{"compound": "trigonal K3Nb2V3O14", "space_group": "P31m", "method": "r²SCAN", "density ρ [g/cm^3]": 3.32, "cohesion energy [eV per atom]": 5.72}
{"compound": "rhombohedral Ge3As2Te6", "space_group": "R-3m", "method": "HSE06", "calculated band gap [eV]": 0.4}
{"compound": "tetragonal CuBe3", "space_group": "I4/mmm", "method": "isotropic Eliashberg theory in PBEsol", "isotropic Eliashberg Tc [K]": 0.3}
{"compound": "hexagonal NaSrP", "space_group": "P-62m", "method": "r²SCAN", "dimensionless Fröhlich parameter α (electrons)": 1.02, "binding energy of the large electron polaron [meV]": 33.2, "Fröhlich coupling constant for holes": 1.34, "large-polaron binding energy Ep (holes) [meV]": 43.7, "⟨ħω_LO⟩ [meV]": 32, "high-frequency relative permittivity used in polaron modelling": 6.72}
{"compound": "trigonal Li2CuN", "space_group": "P-3m1", "method": "r²SCAN", "formation energy from the elements [eV per atom]": -0.3}
{"compound": "trigonal Ba2Th3Pd5P5", "space_group": "P3m1", "method": "r²SCAN", "formation energy from the elements [eV per atom]": -1.3}
{"compound": "monoclinic RbInClF", "space_group": "Cc", "method": "r²SCAN", "density ρ [g/cm^3]": 3.54, "cohesion energy [eV per atom]": 3.31}
{"compound": "cubic CaIrSb", "space_group": "F-43m", "method": "GGA-PBEsol", "density ρ [g/cm^3]": 8.65, "total density of states (TDOS) at EF [per eV per atom]": 0.92}
{"compound": "γ-TeO2", "space_group": "P212121", "method": "r²SCAN", "total magnetic moment per atom [μB per atom]": 0.0}
{"compound": "BaCaNb4O8", "space_group": "P-1", "method": "r²SCAN", "average volume per atom [Å³/atom]": 13}
{"compound": "hexagonal Dy2Cu2As", "space_group": "P6_3/mmc", "method": "GGA-PBEsol", "PBEsol orientation-averaged coefficient of linear thermal expansion α at room temperature in the full quasiharmonic approximation [10⁻⁶/K]": 10.6, "PBEsol percentage of the other modes' thermal expansion cancelled at room temperature by phonons that stiffen on expansion [%]": 9, "absolute value of the mean linear thermal expansion coefficient at room temperature (PBEsol) [10⁻⁶/K]": 10.0}
{"compound": "CsCl-type TlI", "space_group": "Pm-3m", "method": "r²SCAN, of the electrons alone, at long wavelengths", "optical anisotropy Δn": 0.000, "index of refraction": 2.542, "lab value": "refractive index 2.78 (CsCl type, at 589 nm, approximate)"}